Computed values

HCHO* → HCO* + H* on N/Ti-terminated TiN(100) / r2SCAN+rVV10//rev-vdW-DF2 (remark: not checked against measurements) / reaction energy (each species adsorbed separately) 1.11 eV